Crystal  Space group  System  Theory  Result
PdAu6Ga  I4/mmm  -  PBEsol  bulk modulus K 167 GPa
Ge4Zn2O4Br3Cl  No. 1  at 2 GPa  HSE06  computed E_gap 3.1 eV